Within GGA-PBEsol, the Cu impurity on the (111) surface of Rh (rhodium) (Fm-3m) (unreconstructed stepped (332) slab, type-B close-packed step edge with a triangular microfacet, terraces 12.3 Å across, 8.0 Å of step per Cu impurity, with Cu on an outermost-layer Rh site at the centre of the terrace taken as zero) (remark: not checked against measurements) is found to have a site energy for substitution of a step-edge Rh atom of -0.26 eV, a relative energy of the solute on a first-layer Rh lattice site at the base of the step of 0.34 eV, a site energy as a step-attached adatom (extra Rh atom referenced to the bulk) of -0.05 eV and a relative energy of the adatom-on-terrace configuration (additional Rh atom taken at the bulk energy per atom) of 0.67 eV.

The Au impurity on the (100) surface of Cu (copper) (Fm-3m) (unreconstructed vicinal (9 -1 1) surface, steps along [011], terrace width 11.4 Å, one Au per 7.6 Å of step length, relative to Au substituting for a surface-layer Cu atom at the terrace center) was studied in GGA-PBEsol (remark: not checked against measurements), where its site energy for substitution of a step-edge Cu atom equals -0.03 eV, its relative energy of the solute on a first-layer Cu lattice site at the base of the step equals 0.07 eV, its site energy as a step-attached adatom (extra Cu atom referenced to the bulk) equals 0.24 eV and its relative energy of the adatom-on-terrace configuration (additional Cu atom taken at the bulk energy per atom) equals 0.66 eV.

Beryllium replacing gold at the intrinsic stacking fault on the (111) plane in Au (gold) (Fm-3m) (bulk site taken as the zero of energy) was studied in RPBE on rescaled r2SCAN geometries (VASP) (remark: not checked against measurements; a lower structure may be missing), where its site energy ΔE in a hexagonal (ABA) stacking environment, 1.2 Å from the central plane of the planar defect equals 0.001 eV and its relative energy of the site with local cubic stacking at a distance of 3.6 Å from the middle of the fault equals -0.006 eV.